formula & space group & case & theory & density of states within about 0.2 eV of the Fermi level [states/eV per atom] \\
\hline
Sn$_2$ZnNi (10$\bar{1}$0) & P$\bar{3}$m1 & t$_{film}$ = 3.7 Å & DFT-LDA & 0.678 \\